First-principles data

SrAl2Si2O8 [C2/c], at 300 K / r2SCAN / κ_L ∥ a (within one 100 nm grain) 1.7 W/m·K / phonon thermal conductivity in the b direction inside one 100 nm grain 1.4 W/m·K / lattice thermal conductivity along the c axis within a single 100 nm grain 1.5 W/m·K